When CdGaAsS (R3m) ((0001) plane strained biaxially by -1%) is calculated with DFT-LDA, the strain energy per atom is 2.083 meV atom⁻¹ and the average in-plane stress (tensile positive) is -1.430 GPa.
We ran DFT (PBEsol) on RhAl (P4/mmm) and found that its electron-phonon coupling strength λ is 0.115 and its electron MFP at 300 K is 55.88 nm.
We ran HSE12s on TiPdCuGa (F4̄3m) and found that its near-Fermi-level density of states (DOS, window half-width ≈ 0.2 eV) is 0.318 states/eV per atom, its mean Fermi velocity ⟨v_F⟩ is 4.387 10⁵ m/s, its Hill-averaged shear modulus G_H is 40.33 GPa, its Young's modulus (Voigt–Reuss–Hill average) is 111.5 GPa, its elastic stiffness c11 is 170.5 GPa and its elastic stiffness c12 is 151.6 GPa.
When In₃GaN₂As₂ (Amm2) is calculated with HSE06 hybrid DFT, the bulk elastic modulus is 91 GPa.
We ran PET-MAD-S 1.6 (machine-learned potential) on ZrNb2Pd3Zn6 (Imm2) (remark: without LO-TO splitting) and found that its ω_max(Γ) is 230 cm-1.
We ran rVV10 on WPtS₃Te (P3m1) (same cell size and shape as VPtS₃Te) (remark: without LO-TO splitting) and found that its ω_max(Γ) is 321 cm-1.
We ran HSEsol on AlInGaBAs₄ (Pm) and found that its volume per atom is 21 Å³/atom.
When CaCu₂InS₄ (I4̄2m) is calculated with vdW-DF-cx, the volume per atom is 20 Å³/atom.
We ran DFT (PBEsol) on Cu₂CaSiS₃Se (Cm) (remark: without LO-TO splitting) and found that its ω_max(Γ) is 509 cm-1.
We ran r2SCAN meta-GGA on La₃As₂Te (Immm) and found that its volume per atom is 31 Å³/atom.
When Hf₂TaVS₄Se₄ (C2/m) is calculated with rVV10, the total magnetic moment per atom is 0.2 Bohr magnetons per atom.
We ran mBJ on FrTl₂TaO₄ (I4̄2m) and found that its conduction-band effective mass is 0.51 mₑ.
When dhcp Pd (uniaxially strained by +1.6% along [112̄0]) is calculated with MEAM (force field), the lowest q = 0 optical phonon frequency ν_opt (minus sign if imaginary) is 62.58 cm-1.
When Mg₂Zn₃S₄Se (I4̄m2) is calculated with AM05, the volume per atom is 21 Å³/atom.
When SnGe₅P₆ (Cm) is calculated with r²SCAN+D3(BJ), the near-Fermi-level density of states (DOS, window half-width ≈ 0.4 eV) is 0.050 states/eV per atom.
We ran GFN1-xTB (tight binding) on 8H-SiC (under uniaxial strain of +3% in the [0001] direction, other dimensions fixed) and found that its calculated smallest direct gap is 2.816 eV. When unstrained SiC (3C, F-43m) is measured, the smallest direct gap is 5.8 eV (X5v-X1c critical point transition, assigned with band calculation, reflectivity).
When LaTiPt2Al (I-4m2) is calculated with r²SCAN-L, the volume per atom is 20 Å³/atom.
We ran WC on CsInC₂S₆ (R3̄) (remark: doubtful: it includes the strain energy of another functional's geometry) and found that its ΔH_f is -0.2 eV per atom.
We ran optB88-vdW on Au₂AgSn₂ (P3̄m1) and found that its calculated energy gap is 0.0 eV.
When HgPb₂I₂Cl₂ (Cm) is calculated with DFT (PBEsol), the ΔH_f is -0.8 eV per atom.
We ran HSE06 hybrid DFT on Sc3In2Al2N7 (R-3m) (+1% biaxial strain in the (0001) plane) (remark: without LO-TO splitting) and found that its ω_max(Γ) is 721 cm-1.
When LiSr2O6I (R-3) is calculated with r2SCAN meta-GGA, the ΔH_f is -2.1 eV per atom.
When FeCd2Ag (P4/mmm) (+3% biaxial strain in the (001) plane) is calculated with PBEsol+SOC, the near-Fermi-level density of states (DOS, window half-width ≈ 0.2 eV) is 0.591 states/eV per atom, the largest single-site spin moment (m_max) is 2.615 μB and the maximum on-site orbital magnetic moment (absolute value) is 0.096 μB.
We ran r2SCAN meta-GGA on InAl₃P₂Sb₂ (Cm) ((001) plane strained biaxially by +1%) and found that its calculated energy gap is 1.3 eV.